4H-SiC, Mo interstitial, 4H polytype, charge +3, spin 3/2, about C3v symmetry, nucleus: Si with 4 C at 1.87 to 1.88 Å, 3.97 Å from the atom with the most spin, mean of 3 alike
functional: HSE06
remark: the ground state is unsure; the isotropic part lacks core polarization
²⁹Si HFC A_xx (principal value of smallest magnitude): 4.82 MHz
²⁹Si principal hyperfine coupling constant (intermediate in magnitude): 4.85 MHz
²⁹Si HF tensor principal value A_ii (largest in magnitude): 5.32 MHz

wurtzite AlN (P63mc), Mo on Al's site, net spin 3 μB at charge 0 and 4 μB at charge -1, in a metastable form at charge 0
functional: r2SCAN
remark: such energies were too low in their lab check
vertical luminescence energy for conduction-band electron capture, initial defect charge 0: 0.43 eV
vertical excitation energy from the defect level to the CBM, initial charge state -1: 1.85 eV
E_em for hole capture at q = -1 (vertical, if radiative): 3.06 eV
vertical photoionization energy for hole emission from charge state 0: 4.48 eV

CH2CCHCHCHCHCC adsorbed on Al/Cu-terminated θ-CuAl2(101)
functional: RPBE//rev-vdW-DF2
remark: the same calculation in rev-vdW-DF2 missed its lab check
reaction energy of formation from gaseous CH4 and gaseous H2: 12.99 eV

fragmentation of surface-bound Rh(cyclo[C(CHCH3)CHCHCHCH])(chd) into Rh(chd) and cyclo[C(CHCH3)CHCHCHCH] adsorbates on rhodium (211), chd: 1,3-cyclohexadiene
functional: harmonic transition-state theory on rev-vdW-DF2
remark: this method missed its lab check on barriers; an adsorbate's ring lies on the surface, and has nearly left its metal
200 °C forward rate constant, log10(k/s⁻¹): 9.0
300 °C forward rate constant, log10(k/s⁻¹): 9.6
400 °C forward rate constant, log10(k/s⁻¹): 10.0

surface-bound Al(C2H5)2F on aluminum-terminated NiAl(100)
functional: detailed balance with unit sticking on optB88-vdW//rev-vdW-DF2
remark: the same calculation in rev-vdW-DF2 missed its lab check on binding energies; some starts fell apart, so it may be short-lived
log10(k_des/s⁻¹) at 200 °C: -3.9
log10(k_des/s⁻¹) at 300 °C: 0.0
log10(k_des/s⁻¹) at 400 °C: 2.7

(21-31) boundary between twin-related grains of close-packed hexagonal Zr
functional: r²SCAN + Landauer transport
remark: this method missed its lab check; may depend on the cell's size
resistance–area product (RA): 2.92 fΩ m²
R̄: 58.8 %
area-normalized Landauer conductance: 0.2014 ×10¹⁵ S/m²

rutile SnO2, defect pair of Ga on the Sn site and Ga on the Sn site, charge-state-specific ground-state geometry
functional: HSE06
remark: the supercell may bias an open shell's anisotropy; not checked against measurements
ΔE_f (q = -1, E_F = E_VBM) at a hydrostatic volume change ΔV/V_0 = -1.5%: -144 meV
ΔE_f (q = -1, E_F = E_VBM) at a hydrostatic volume change ΔV/V_0 = +1.5%: 129 meV
ΔE_form (-2% biaxial strain, (001) plane, q = -1, E_F at VBM): -161 meV
ΔE_form (+2% biaxial strain, (001) plane, q = -1, E_F at VBM): 73 meV
strain-induced shift in formation energy for charge state q = -1 with E_F at the valence band maximum, uniaxial stress along [100], ε = -1%: -11 meV
strain-induced shift in formation energy for charge state q = -1 with E_F at the valence band maximum, uniaxial stress along [100], ε = +1%: 14 meV

dissociation of RuCl2(CO)3* into RuCl2(CO)2* and CO* on the Al-terminated RuAl(100) slab precovered by CH3 at 5.6 per nm², in-plane cell area 1.07 nm²
functional: harmonic transition-state theory on RPBE//rev-vdW-DF2
remark: the layer rearranges into a higher form than its reference, and a lower one may exist; any barrier to entering the layer is left out; may be too fast, as any rise to the separated fragments isn't counted
log10 of the probability of reaction per impinging gas molecule at 300 °C, provided the layer does not block it: -12.1

all-amorphous HfO2-on-In2O3 stack, O atom (bonded to 4 Hf at 2.05 to 2.64 Å; 3.0 Å from the defect's centre; 5.6 Å into the amorphous HfO2 from the other interface) at an O vacancy with added F (charge +1; 5.5 Å into the amorphous HfO2 from the interface) in a stack
functional: r²SCAN ΔSCF on HSE06 geometries
remark: atoms' shifts narrowly missed their lab check; one small model of the interface
O 1s core-level shift relative to the same atom in the defect-free structure: 0.22 eV

m-HfO2(-111) fluorinated to 18.3 F atoms/nm², recoil ejection of HfF from the surface, kick 25° from the outward normal at a random open azimuth to the group HfF as a whole, which has 3 Hf-O and 4 Hf-F bonds to the surface and whose Hf lies 1.78 Å below the highest atom, 1.31 nm² cell at 0 K, one trajectory after a recoil of 13.0 eV, the departing fragment being the kicked atoms with any ligands that hung on them, less any that have broken away
functional: r²SCAN molecular dynamics
remark: may be off, as the trajectory didn't conserve energy well
kinetic energy of the leaving fragment in the normal direction, t = 18.22 fs: 9.28 eV
kinetic energy of the leaving fragment in the normal direction, t = 35.48 fs: 7.49 eV
kinetic energy of the leaving fragment in the normal direction, t = 53.48 fs: 6.08 eV
kinetic energy of the leaving fragment in the normal direction, t = 74.48 fs: 4.59 eV
kinetic energy of the leaving fragment in the normal direction, t = 101.36 fs: 2.48 eV
kinetic energy of the leaving fragment in the normal direction, t = 140.9 fs: 1.55 eV

clean (-111) facet of m-ZrO2, ligand transfer O* + TiF4 → O-TiF3* + F*, which hands F to a top Zr atom (originally bonded to 6 O), surface area of 1.33 nm² per cell
functional: RPBE//r²SCAN+rVV10
remark: not checked against measurements
E_ads of the reactant prior to reaction (more negative = stronger binding): -0.86 eV
reaction energy ΔE_r from the isolated reactants to the product: -0.92 eV

Co(acac)2(a) + O(a) = Co(acac)(a) + CH3C(O)2CHC(CH3)O(a) on Co(0001), acac: acetylacetonate
functional: harmonic transition-state theory on r²SCAN+rVV10//rev-vdW-DF2
remark: the same calculation in rev-vdW-DF2 missed its lab check on barriers; its magnetic state may differ from rev-vdW-DF2's; only an estimate, as no saddle converged
200 °C forward rate constant per site at unit coverages, log10(k/s⁻¹): -10.5
300 °C forward rate constant per site at unit coverages, log10(k/s⁻¹): -6.5
400 °C forward rate constant per site at unit coverages, log10(k/s⁻¹): -3.6
log₁₀(k_−1/s⁻¹), reverse step, per site with θ = 1 for each reacting adsorbate, T = 300 °C: -4.8

Ta4N5 (I4/m), fluorine trapped by the tantalum vacancy
functional: r²SCAN+rVV10 on rescaled r²SCAN geometries
remark: not checked against measurements
log10 of the vacancy-to-host-atom ratio at which half of the fluorine is trapped at 100 °C: -13.4
log10 of the vacancy-to-host-atom ratio at which half of the fluorine is trapped at 400 °C: -7.6
log10 of the vacancy-to-host-atom ratio at which half of the fluorine is trapped at 800 °C: -4.9

protonolysis reaction WH(O)Cl3(g) + H2(g) → WH2(O)Cl2(g) + HCl(g)
functional: CCSD(T)//ωB97X-D3(BJ)
remark: the same calculation in ωB97M-V missed its lab check on transition metals' reaction enthalpies
molar reaction enthalpy Δ_rH at T = 298 K: 54.6 kJ mol⁻¹

H/Si(100)-(2×1) at 1 ML coverage (one H on each dimerized Si), band of the bend of SiH bonded to three Si (8 modes per cell) at the reacting site before the step Si-H* + Hf(OMe)4 → Si-Hf(OMe)3* + MeOH, in-plane cell area of 1.2 nm²
functional: PBEsol
harmonic freq. (intensity-weighted avg.): 584 cm^-1

Ga2O3 (amorphous), O atom (bonded to 3 Ga; 2.64 Å from the defect) at an O vacancy holding one H (charge +1; as H on metal; the missing O was bonded to 3 Ga; nearest metals Ga at 1.9 Å, Ga at 2.0 Å, Ga at 2.4 Å, Ga at 2.8 Å and Ga at 3.6 Å)
functional: LAK on r²SCAN geometries
remark: such values missed their lab check; a learned potential made the glass
¹⁷O C_Q: 5.41 MHz

α-GaN, defect pair of Sc on the Ga site and a N monovacancy, charge -1, spin 1, about Cs symmetry, nucleus: N with 4 Ga at 1.94 to 1.99 Å, 4.33 Å from the atom with the most spin, mean of 2 alike
functional: r²SCAN on HSE06 geometries
remark: the ground state is unsure
¹⁴N quadrupole coupling constant e²qQ/h: 0.17 MHz
N↑ − N↓ in the atom's Voronoi cell: 0.037 electrons

anatase TiO2, defect pair of N on the O site and Y on the Ti site, charge -1, spin 1/2, about C2v symmetry, nucleus: O with 2 Ti at 1.85 to 1.93 Å and 1 Y at 2.14 Å, 2.73 Å from the atom with the most spin, mean of 2 alike
functional: DD-PBE0 on HSE06 geometries
remark: this charge is never the stable one
isotropic hyperfine parameter a for ¹⁷O: -0.29 MHz
¹⁷O dipolar hyperfine coupling T (A∥ = a_iso + 2T): 0.64 MHz
eQV_zz/h at the ¹⁷O nucleus: -0.59 MHz
N↑ − N↓ in the atom's Voronoi cell: 0.004 electrons

an O vacancy near the interface of HfO2/SiO2 on Si(001) (model 2), 1.6 Å into the amorphous SiO2 from interface 3, the second interface of SiO2 with HfO2, at a site bonded to 1 Hf + 2 Si, Fermi level at the VBM of Si, against O2 molecules
functional: HISS
remark: one site in one model; the defect moves or rebonds away from this site; not converged with the cell's size; not checked against measurements
formation energy of the +2 charge state: 6.39 eV

the aqueous cleavage of the Al-P bond of Al(OH)2(H2O)-PH2 (a cluster model of AlP) by HBr, 3 further explicit waters, etchant at 1 mol/L, its parts already together, a path on which the metal first binds the new group
functional: PBE0-D3(BJ)/SMD//B3LYP-D4
remark: this method missed its lab check; in ωB97M-V/SMD it lies below a neighboring minimum, so is no barrier from that side; includes the metal's uptake of water; the metal may hold too few waters
free energy of the third transition state (Al-P bond breaking) with respect to the isolated reactants at 25 °C: -52.2 kJ mol⁻¹

B1 MgO, defect pair of Ti on the Mg site and the H interstitial, charge -1, C3v symmetry, local vibrational mode: the 2nd highest of 2, 2-fold degenerate
functional: RPBE at r²SCAN's lattice
harmonic frequency ω: 1595 cm^-1

reactant complex of the gas-phase reaction Ru(cyclo[CHCHCHCHN])(EtCp) + Si(NH2)4 → Ru(cyclo[CHCHCHCHN])(NH2) + Si(NH2)3(cyclo[C(CH2CH3)CHCHCHCH]), singlet; second reactant: a molecular model of an amino group; surface modeled: silicon nitride
functional: ωB97X-D3(BJ)
entropy relative to the separated reactants at 298 K and 1 bar: -161.4 J/(mol K)
Hirshfeld charge of the first reactant fragment: 0.03 e

α-cristobalite SiO2(101) with a single-silanol density of 4.9 nm⁻², band of the Hf-O stretch of OH bonded to two Hf (mixed with the skeletal bend at Hf bonded to three Cl and two O; one mode per cell) at the reacting site after the step Hf-O-H* + HfCl4 → Hf-O-HfCl3* + HCl (earlier: HfCl4 binds at O-H and loses Cl as HCl, then H2O replaces the grafted group's Cl with OH, releasing HCl (three times)), in-plane cell area of 1.6 nm²
functional: rev-vdW-DF2
remark: not checked against measurements; the product may have lower forms
integrated IR absorption intensity per cell, polarised along the surface normal: 0.7 km/mol

nickel interstitial in amorphous Hf2Si2O5N2, charge state q = +3, lowest-energy site per supercell, averaged over supercells
functional: r2SCAN
remark: a learned potential made the glass; charge or spin leaves the guest in some cells
Bader partial charge of nickel: 1.29 e
net magnetic moment (spin): 1 μB

intermediate minimum on the potential energy surface for the gas-phase ligand exchange Sc(CH3)2Br + Al(CH3)3 → Sc(CH3)3 + Al(CH3)2Br, in the singlet state, with the new bonds and those yet to be cleaved
functional: r²SCAN-D4//ωB97X-D3(BJ)
remark: not checked against measurements
ΔH(298 K) relative to separated reactants: -140.6 kJ mol⁻¹

gaseous OsBr3, name: osmium tribromide
functional: binary-encounter-Bethe (BEB) theory on G0W0 levels//ωB97X-D3(BJ)
remark: not checked against measurements
total electron-impact ionization cross section at 70 eV: 18.8 Å²
total electron-impact ionization cross section at 100 eV: 17.7 Å²
total electron-impact ionization cross section at 200 eV: 13.4 Å²
total electron-impact ionization cross section at 500 eV: 7.62 Å²
total electron-impact ionization cross section at 1000 eV: 4.55 Å²

O-vacancy complex with 2 N in place of 2 neighboring O, near the interface between amorphous ZrO2 and the amorphous Al2O3 beneath it, 0.1 angstroms inside the Al2O3 (amorphous) from interface 1
functional: HSE06
remark: one site in one model; involves a charge at which two N have bonded as N2 or its anion; a nearby site is lower; a lower state of another sort isn't counted; includes a wider rearrangement of the stack; an unsure charge correction; this method missed its lab check
+6/+4 trap level above the valence band edge of amorphous ZrO2: 2.19 eV

rearranged form of bare β-Si3N4(0001), one impact of a neutral 25 eV Ar atom, incident along the normal, on a line that passes 0.67 Å from N 0.5 Å below the top and 1.64 Å from Si 0.9 Å below the top, slab at 0 K, depths below the host's highest atom, negative above it
functional: r²SCAN molecular dynamics
remark: one trajectory, not a mean
rise in potential energy 42 fs into the simulation: 10.65 eV
rise in potential energy 55.1 fs into the simulation: 15.21 eV
rise in potential energy 116.8 fs into the simulation: 15.76 eV
rise in potential energy 167.3 fs into the simulation: 11.91 eV
rise in potential energy 220.2 fs into the simulation: 6.36 eV
rise in potential energy 253.4 fs into the simulation: 6.47 eV

hexagonal La2O3 (P-3m1), Cr on the La site, total magnetic moment 1 μB for q = +4 and 0 μB for q = +3
functional: HSE06
remark: an unsure charge correction; from an extrapolated curve; such values missed their lab check
reorganization energy in charge state +4, from the optimized geometry of charge state +3: 0.99 eV
dimensionless Huang–Rhys coupling constant S for the defect relaxing in charge state +4 from its charge +3 geometry: 36

a-InGaZnO (In:Ga:Zn = 2:1:1), In atom (bonded to 6 O; 3.44 Å from the defect) at an O vacancy with one H 3.7 Å away (charge -1; as H on metal; the missing O was bonded to 1 In, 1 Ga and 1 Zn; the metals nearest to the vacant site are In at 2.2 Å, In at 2.6 Å, Ga at 3.3 Å, Zn at 3.6 Å and Ga at 3.8 Å)
functional: LAK on r²SCAN geometries
remark: such values missed their lab check, which had only other elements; a learned potential made the glass; it may ionize in a larger cell; metals trap two of the electrons, and in HSE06 such forms are almost never as stable as charge +1; includes a lasting rearrangement of the glass
C_Q(¹¹⁵In): -135 MHz

SiO2/Si(001) interface, Si dangling bond (backed by three Si, a centre of the Pb family) near the interface, 0.9 Å into the Si from interface 1, total charge 0, reaction: Si-H + H2O → Si-OH + H2
functional: HSE06 + transition-state theory with a kT/h prefactor
remark: one path at one site in one model; the reactants have a lower arrangement; not checked against measurements
log10(k_forward [s⁻¹]), ZPE included, at 125 °C: -2.3
log10(k_forward [s⁻¹]), ZPE included, at 400 °C: 4.2

NiAl(110)/O-terminated α-quartz SiO2(0001) coincidence interface with W substituted on Ni sites, substitutional solute on the Ni sublattice at 3.5 Å from the interfacial plane, 1.74 nm² per solute, 15:8 supercell matching, rotation 30°, in-plane strain in SiO2 of 2.9% and 0.8%
functional: r2SCAN
remark: not checked against measurements; an idealized interface, with no sites tried inside the SiO2; the partner has distorted
energy of the segregated solute minus that of the solute on a substitutional site in bulk NiAl: -0.86 eV